Simulation summary

According to r2SCAN+D3(BJ), GeSiO4 (space group C2) has an electron effective mass of 0.58 electron masses.
At the r²SCAN level, HgZn$_5$Se$_6$ (space group Pm, monoclinic) (biaxial ε$_∥$ = +2%, (001) plane) shows an electron effective mass of 0.10 electron masses.
According to r²SCAN, an atomically thin sheet of In$_2$SbCl has an electron effective mass of 0.23 electron masses.
At the GLLB-SC level, Sb₂SSeTe (space group #160) ((0001)-plane biaxial strain: +0.75%) shows an electron effective mass of 0.27 electron masses.
According to GGA-PBEsol, Li$_4$Cl$_3$Br (space group C2/m, monoclinic) (biaxial ε$_∥$ = -2.4%, (010) plane) has an electron effective mass of 0.45 electron masses.
At the GGA-PBE level, W$_2$MoO$_9$ (space group Cmmm, orthorhombic) (remark: doubtful: the gap is so narrow that the bands may be inverted) shows an electron effective mass of 0.24 electron masses.
According to GGA-PBE, LuInO$_3$ (space group R$\bar{3}$c, rhombohedral) has an electron effective mass of 0.27 electron masses.
At the rev-vdW-DF2 level, Ge8SSe7 (space group Cm) shows an electron effective mass of 0.24 electron masses.
According to GGA-PBE, argutite (germanium(IV) oxide) (-3% (001) biaxial strain, out-of-plane dimension fixed) has an electron effective mass of 0.24 electron masses.
At the GGA-PBEsol level, AgTaS$_3$ (space group R3c, rhombohedral) shows an electron effective mass of 0.41 electron masses.
According to rev-vdW-DF2, MgGeSn4O6 (space group P4mm) (at 3 GPa) has an electron effective mass of 0.29 electron masses.
At the PBEsol+D3(BJ) level, Al$_3$B$_5$N$_8$ (space group Cm, monoclinic) (-2% uniaxial deformation along [100]) shows an electron effective mass of 0.40 electron masses.
At the GGA-PBE level, Cs$_4$ZrSnI$_{12}$ (space group R$\bar{3}$m, rhombohedral) (biaxial ε$_∥$ = +2.25%, (11$\bar{2}$0) plane) shows an electron effective mass of 0.50 electron masses.
According to GGA-PBE, SnGe$_2$O$_6$ (space group C2, monoclinic) (+2.4% (001) biaxial strain, out-of-plane dimension fixed) has an electron effective mass of 0.43 electron masses.
At the DFT-LDA level, Cs$_2$InGaSe$_4$ (space group I$\bar{4}$2m, tetragonal) (remark: doubtful) shows an electron effective mass of 0.23 electron masses.
At the GGA-PBE level, omeiite (OsAs$_2$) shows an electron effective mass of 0.33 electron masses.
According to WC, KBiTe$_2$ (space group R$\bar{3}$m, rhombohedral) (biaxial ε$_∥$ = +1.6%, (0001) plane) has an electron effective mass of 0.14 electron masses.
At the revPBE+D3(BJ) level, B$_5$P$_4$Sb (space group Imm2, orthorhombic) (remark: doubtful) shows an electron effective mass of 0.31 electron masses.
At the GGA-PBEsol level, Mg2SnGeO6 (space group R3) shows an electron effective mass of 0.32 electron masses.
According to GGA-PBE, Mg$_3$Zn$_5$O$_8$ (space group Imm2, orthorhombic) (biaxial ε$_∥$ = +0.75%, (010) plane) has an electron effective mass of 0.25 electron masses.
According to PBE+D3(BJ), W$_3$MoTe$_8$ (space group Pmm2, orthorhombic) (remark: doubtful) has an electron effective mass of 0.41 electron masses.
According to GGA-PBEsol, PbAl$_2$ZrO$_6$ (space group Imm2, orthorhombic) has an electron effective mass of 1.05 electron masses.
At the PBE+rVV10L level, TlGaS$_2$ (thallium thiogallate) (space group P$\bar{6}$m2, hexagonal) shows an electron effective mass of 0.08 electron masses.
At the optB88-vdW level, Ba₄Y₂ScGaSe₁₀ (space group Cm, #8) (remark: doubtful) shows an electron effective mass of 0.47 electron masses.